Calculated properties

MACE-MPA-0 (machine-learned potential) gives ZnNiPCl in I$\bar{4}$m2 a shear modulus (Hill average) of 11.05 GPa, a Young's modulus (Hill average) of 31.60 GPa, an elastic constant C11 of 90.50 GPa, an elastic constant C12 of 88.28 GPa, an elastic constant C13 of 51.24 GPa and an elastic constant C33 of 114.8 GPa.